DFT-LDA run on Cu₂C₃S₃ (#2) (remark: doubtful: it includes the strain energy of another functional's geometry) finished: formation energy = 0.1 eV per atom